Calculated properties

| formula | space group | functional | distance to the next valence band [eV] |
|---|---|---|---|
| Al$_{2}$GeSe | I-42d | r²SCAN | 0.00 |
| hexagonal zinc thioindate | P-3m1 | r2SCAN+rVV10 | 0.00 |